formula	symmetry	method	max(m_e*, m_h*) over all directions [m0]
silver antimony diselenide (AgSbSe2)	Fd-3m	r2SCAN	0.36
half-Heusler LiMgSb	F-43m	r2SCAN	0.41